Simulation summary

1. BH₃ adsorbed on the (111) surface of rhodium precovered with 1.3 hfac per nm², 1.57 nm² cell, hfac: hexafluoroacetylacetonate: rev-vdW-DF2 d(B_ads–Rh_surf), shortest 2.12 Å, d(H_ads–Rh_surf), shortest 1.81 Å, max. B-H bond length (adsorbate) 1.32 Å